Simulation summary

| Formula | Case | Theory | Remark | Result |
|---|---|---|---|---|
| gas-phase reaction BCl2(NEt2) → BCl(NEt2) + Cl | - | a collision-limit estimate on ωB97M-V//PBE0-D3(BJ) | not checked against measurements | log10 of an upper bound on the high-pressure rate constant in s⁻¹ (200 °C) -38.9; log10 of an upper bound on the high-pressure rate constant in s⁻¹ (300 °C) -29.0; log10 of an upper bound on the high-pressure rate constant in s⁻¹ (400 °C) -22.1 |
| Ca/Si co-substituted wurtzite Al₀.₆₇Sc₀.₃₃N with cation-site fractions of 4.17% Ca and 4.17% Si | σ = 0, single SQS configuration, Al₂₈Sc₁₆Si₂Ca₂N₄₈ | DFT (PBEsol) | the same calculation in r2SCAN+rVV10 missed its lab check | electromechanical coupling kt² 21.3 % |